* monoclinic hafnium oxide, N_O–H_i pair, O site in a shell of 3 Hf, mean radius 2.08 Å, charge states +1 and 0 with net moments of 1 μB and 0 μB respectively: DD-r2SCAN (remark: one charge is never the lowest (negative U); such values missed their lab check) E_rel (q = +1, from the q = 0 geometry) 1.24 eV, Huang–Rhys factor for lattice relaxation after the charge-state change 0 → +1, evaluated in charge state +1 35, effective vibrational energy ħΩ of the charge +1 state along the +1/0 configuration coordinate 31 meV, E_rel (q = 0, from the q = +1 geometry) 1.43 eV, Huang–Rhys factor for lattice relaxation after the charge-state change +1 → 0, evaluated in charge state 0 36, effective vibrational energy ħΩ of the charge 0 state along the +1/0 configuration coordinate 36 meV